DFT results

According to DFT (PBEsol), the band of the bend of SiH bonded to three Si (2 modes per cell) at the reacting site after the step O-H* + HfCl4 → O-HfCl3* + HCl on 2×1-reconstructed (100) face of silicon with each row consisting of identically oriented OH–Si–Si–H dimers (1.2 nm² surface cell) (remark: not checked against measurements; the product may have lower forms) has an integrated IR absorption intensity per cell, polarised along the surface normal of 0.5 km/mol.